Simulation summary

Task: estimate the B2GP-PLYP-D3(BJ)//ωB97X-D3(BJ) result for the gas-phase dissociative electron attachment e⁻ + IMe → C4H5N2 (SMILES C[N+]1=[C-][N]C=C1) + CH3⁻ (parent molecule: 1,3-dimethylimidazol-2-ylidene) (remark: not checked against measurements).
Answer: thermodynamic threshold (T = 0 K) 3.20 eV

Q: What does r2SCAN+rVV10 with HSE06 band edges give for Sr on Sn's site in alpha-SnO (P4/nmm) (with the pure elements as reservoirs) (remark: an unsure finite-size correction; not checked against measurements)?
A: The defect formation energy at mid-gap is -3.13 eV and the thermodynamically stable charge state at E_F = E_VBM + E_g/2 is 0.00 e.

Q: What does B2GP-PLYP-D3(BJ)//ωB97X-D3(BJ) give for the gas-phase dissociative ionization e⁻ + SiMe(OSiH3) → Si(OSiH3)⁺ + CH3 + 2 e⁻ (remark: not checked against measurements)?
A: The thermodynamic threshold (T = 0 K) is 9.25 eV.

Task: estimate the LAK on r2SCAN geometries result for a Ga atom (bonded to 4 O at 1.83 to 1.89 Å) in amorphous InGaZnO4 with a low mass density of 5.24 g cm⁻³ (pristine, quenched model 2) (remark: such values missed their lab check; a learned potential made the glass).
Answer: C_Q(⁷¹Ga) 11.5 MHz

Task: estimate the r2SCAN+rVV10 result for layered hexagonal (held flat) Al0.75Sc0.25N with compensating vacancies on 4.17% of the cation sites and compensating vacancies on 4.17% of the N sites (stress-free, one quasi-random Al34Sc12N46 cell) (remark: not checked against measurements).
Answer: energy relative to the wurtzite phase 66.5 meV per formula unit

Q: What does r2SCAN ΔSCF give for an Al_Ge-Vac_Ge pair in diamond-cubic Ge (Fd-3m, no. 227) (at the measured lattice, charge -3, atom: Ge with 3 Ge at 2.46 to 2.53 Å and 1 Al at 2.72 Å, 2.2 Å from the defect) (remark: such values missed their lab check; one k-point can split like atoms by about 0.3 eV)?
A: The Ge 2p binding energy shift with respect to the pristine bulk is -1.00 eV, the initial-state component of the germanium 2p XPS chemical shift, referenced to the defect-free host is -0.96 eV and the final-state contribution to the Ge 2p core-level shift relative to the perfect crystal is -0.04 eV.

Task: estimate the r2SCAN+rVV10 result for a shorted capacitor of wurtzite ZnO (0001) between N-ended NbN(111) electrodes (8 cation planes thick, rock-salt NbN strained to fit the film, abrupt single-domain model) (remark: not checked against measurements).
Answer: lowest eigenvalue of the in-plane strain tensor of the electrode matched to the film (tension positive) 3.7 % and higher principal epitaxial strain of the electrode on the film (tensile positive) 3.7 %

Q: What does r2SCAN-D4//ωB97X-D3(BJ) give for the gas-phase reaction e + C2H5F → CH3⁺ + CH2F + 2e (parent molecule: fluoroethane)?
A: The thermodynamic threshold (T = 0 K) is 13.73 eV.

Q: What does HSE06 hybrid DFT give for vacancy-assisted diffusion of substitutional nitrogen on oxygen sites in alpha-quartz SiO2 (P3_221, no. 154) (path: the lowest for long-range travel along one line, charge -1) (remark: not checked against measurements)?
A: The E_m is 4.96 eV.

Task: estimate the LAK + Boltzmann transport with a constant mean free path result for BaRh2Ge2 (I4/mmm) (r2SCAN structure) (remark: not checked against measurements).
Answer: transverse ordinary magnetoresistance Δρ/ρ_0 (three-axis mean, B × mean free path = 100 T·nm) 0.84 %, transverse ordinary magnetoresistance Δρ/ρ_0 (three-axis mean, B × mean free path = 1000 T·nm) 20 %, longitudinal orbital magnetoresistance Δρ/ρ at Bℓ = 100 T nm, averaged over three axes 0.23 % and longitudinal orbital magnetoresistance Δρ/ρ at Bℓ = 1000 T nm, averaged over three axes 5.6 %

Q: What does r2SCAN meta-GGA give for H interstitial in amorphous Ga-Zn-O (Ga:Zn = 5:1) (q = -1, H–Zn = 1.61 Å, H–Ga = 1.75 Å, nearest O at 2.35 Å from H) (remark: a learned potential made the glass; this method's wavenumbers just missed their lab check)?
A: The ω_max of H (harmonic) is 1668 1/cm and the Bader net charge on hydrogen is -0.44 e.

Q: What does r2SCAN+rVV10//rev-vdW-DF2 give for the reaction BF2* → BF* + F* on Mo(321) (remark: not checked against measurements)?
A: The reaction energy with each species adsorbed separately is -1.29 eV.

Q: What does LAK on r2SCAN geometries give for an In atom (bonded to 5 O; 3.45 Å from the defect) at an O vacancy holding one H (charge -1; as H on metal; the missing O was bonded to 1 In and 2 Ga; nearest metals Ga at 1.9 Å, Ga at 2.0 Å, In at 2.2 Å, In at 3.1 Å and Ga at 3.2 Å) in amorphous InGaO_x (In/Ga = 1/1) (remark: such values missed their lab check, which had only other elements; a learned potential made the glass; it may ionize in a larger cell; metals trap two of the electrons, and in HSE06 such forms are almost never as stable as charge +1)?
A: The ¹¹⁵In quadrupole coupling C_Q (eQV_zz/h) is -253 MHz.

Task: estimate the DFT (PBEsol) result for V_Al–V_Mo complex in Al8Mo3 intermetallic (C2/m, no. 12) (cell_angle_beta 101) (remark: the same calculation in r2SCAN missed its lab check on diffusion in compounds).
Answer: effective formation energy at 300 °C and exact stoichiometry 2.98 eV

Q: What does ωB97M-V//ωB97X-D3(BJ) give for the gas-phase dissociative electron attachment e⁻ + AlMe2(StBu) → AlMe(StBu) + CH3⁻ (remark: not checked against measurements)?
A: The thermodynamic threshold (T = 0 K) is 3.54 eV.

Q: What does DD-RSH-CAM give for the O_i defect in ordered In0.125Al0.875N (Cm, no. 8) (alloy with an ordered atomic arrangement)?
A: The shortest O–N bond length, q = +2 is 1.23 Å, the shortest O–N bond length, q = +1 is 1.35 Å, the shortest O–N bond length, q = 0 is 1.45 Å and the shortest O–Al bond length, q = -2 is 1.76 Å.